At the r2SCAN+rVV10 level, the reaction TiCl4 → TiCl3* + Cl* (dissociative adsorption) on clean Re(0001) (1.05 nm² supercell) (remark: other bonds change too; the saddle covers only a later part of the step) shows a TS bond length of the Ti–Cl bond that is cleaved of 3.73 Å and a lower bound on the TS imaginary frequency of 102 cm⁻¹.